Calculated properties

crystal & space group & theory & density of states within about 0.4 eV of the Fermi level [states/eV per atom] \\
\hline
Ta2NbGe3C6 & P3m1, trigonal & HISS & 0.186 \\